DFT results

According to transition-state theory on HSE06-D3(BJ)//r2SCAN+rVV10 with a ωB97M-V cluster correction, the reaction SiCl4(g) → SiCl3* + Cl* (dissociative adsorption) at two bonded surface atoms (bare Si and bare Si) on Si(110) with H termination away from the reaction site (1.25 nm² cell) (remark: r2SCAN+rVV10 missed its lab check on barriers) has a log10 of the rate constant in s⁻¹ from the adsorbed state at 800 °C of 9.8 and a log10 of the rate constant in s⁻¹ from the adsorbed state at 1000 °C of 10.1.
According to transition-state theory on ωB97M-V//r2SCAN+rVV10, the reaction Hf-O-H* + InMe3 → Hf-O-InMe2* + CH4 (next cycle's ligand exchange; following O-H* + HfCl4 → O-HfCl3* + HCl and then O-HfCl3* + H2O → O-HfCl2(OH)* + HCl and then O-HfCl2(OH)* + H2O → O-HfCl(OH)2* + HCl and then O-HfCl(OH)2* + H2O → O-Hf(OH)3* + HCl; the grafted Hf is bonded to one O and one OH of the surface) on α-cristobalite SiO2(101) with 4.9 single silanols per nm² (1.63 nm² cell) (remark: r2SCAN+rVV10 missed its lab check on barriers) has a log10 of the rate constant in s⁻¹ from the adsorbed state at 300 °C of 5.5 and a log10 of the rate constant in s⁻¹ from the adsorbed state at 400 °C of 6.5.
At the transition-state theory on rev-vdW-DF2//r2SCAN+rVV10 level, the reaction H* + H* → H2(g) (recombinative desorption) at the two atoms of one dimer (Ge-H and Si-H) on Ge(001)-(2×1), bare except at the reaction site (2.56 nm² cell) (remark: r2SCAN+rVV10 missed its lab check on barriers; a higher saddle may lie on the way; other bonds change too; the surface rearranged as it relaxed) shows a log10[k(300 °C)/s⁻¹] of -1.3, a log10[k(400 °C)/s⁻¹] of 0.9 and a log10[k(500 °C)/s⁻¹] of 2.6.